DFT results

Formula & Case & Method & Remark & Result \\
\hline
Co incorporated on an interfacial Sc lattice site in a commensurate Al$_3$Sc(111)/Ru(0001) heterostructure & lowest-energy site, 1 solute atom per 0.87 nm², 3:13 coincidence of surface unit cells, 16.1° in-plane rotation, Ru strained by 2.7% and 2.7% & r2SCAN & an idealized interface, with no sites tried inside the Ru & shortest Co-Al distance from the solute 2.37 angstrom; shortest Co-Ru distance from the solute 2.69 angstrom; net atomic charge of the Co solute (Bader) -2.56 e; local magnetic moment of the Co solute from Hirshfeld analysis 0.00 μ_B; Voronoi volume of the Co solute 13.6 Å^3 \\
Co substituting for Al at the coincidence interface of Al$_3$Sc(111) with Ti-terminated TiN(111) & solute at its lowest-energy site, one per 0.87 nm², with TiN strained -3.4% and -3.4% to fit a 1:4 surface-cell match at 0° rotation & r2SCAN & an idealized interface, with no sites tried inside the TiN & shortest Co-Al distance from the solute 2.75 angstrom; shortest Co-Sc distance from the solute 2.79 angstrom; net atomic charge of the Co solute (Bader) -0.93 e; local magnetic moment of the Co solute from Hirshfeld analysis 1.65 μ_B; Voronoi volume of the Co solute 16.2 Å^3 \\